Simulation summary

1. Ge2BiSbTe5 (Cm): PBEsol computed band gap 0.00 eV
2. AgRuScY (P4mm): PET-MAD-S 1.6 (machine-learned potential) elastic stiffness c44 35.69 GPa, polycrystalline Poisson's ratio ν (Hill average) 0.299, aggregate compressional wave velocity V_P 4.364 km/s, transverse sound velocity v_t of the polycrystalline aggregate 2.338 km/s, Debye temperature from elastic constants 287.0 K
3. SnMn₂S₄ (Cmmm), +0.75% shear strain between [010] and [100]: MACE-MPA-0 (machine-learned potential) softest optical mode frequency at q = 0 (negative if unstable) 70.87 cm^-1
4. PtK₂SeS (C2/c): rev-vdW-DF2 incompressibility 35 GPa
5. ordered BaGe₁.₅Sn₀.₅ (Pmm2): PET-OMat-S (machine-learned potential) Hill-averaged shear modulus G_H 14.81 GPa, VRH Young's modulus 38.97 GPa, polycrystalline Poisson's ratio ν (Hill average) 0.316, aggregate compressional wave velocity V_P 3.176 km/s, transverse sound velocity v_t of the polycrystalline aggregate 1.649 km/s, Debye temperature from elastic constants 174.8 K
6. Al₃Cu₄W (I4/mmm): HSE06 computed band gap 0.00 eV
7. Au₂BaBP (I4mm): HSE06 cell volume per atom 23.0 Å^3/atom
8. hexagonal ZrO (P-62m), +0.8% uniaxial strain along [1-100]: HSE06 (remark: without LO-TO splitting) maximum zone-center phonon frequency (no LO-TO splitting) 530 cm^-1
9. ZnHgMg₄O₆ (P3̄m1): PBEsol hole effective mass (harmonic mean over directions) 1.181 m_e, median energy of optical transitions 7.266 eV
10. AlNi₄Ta₂Ge₅ (I4/mmm): r2SCAN mean density of states in a window of roughly ±0.4 eV centred on E_F 0.471 states/eV per atom, maximum zone-centre phonon frequency ω_max of the modelled cell 300.4 cm^-1
11. SnCd₂S₂Se (P3m1): PET-OMat-S (machine-learned potential) (remark: without LO-TO splitting) maximum zone-center phonon frequency (no LO-TO splitting) 231 cm^-1
12. ordered TiIn₀.₂Al₀.₈ (P4/mmm): PBEsol elastic stiffness c33 165.4 GPa, elastic stiffness c44 108.6 GPa, polycrystalline Poisson's ratio ν (Hill average) 0.258, aggregate compressional wave velocity V_P 6.669 km/s, transverse sound velocity v_t of the polycrystalline aggregate 3.809 km/s, Debye temperature from elastic constants 497.0 K
13. Sc₃La (P6̄m2): SevenNet-l3i5 (machine-learned potential) incompressibility 39 GPa
14. Ti2TaIn (P4/mmm): HSE06 (remark: doubtful: it includes the strain energy of another functional's geometry) E_f -0.16 eV atom⁻¹
15. Cu2CdSnSe3S (Cm): HSE06 computed band gap 0.82 eV
16. Tl2GeS (I-42d): LDA (remark: doubtful: it includes the strain energy of another functional's geometry) E_f 0.05 eV atom⁻¹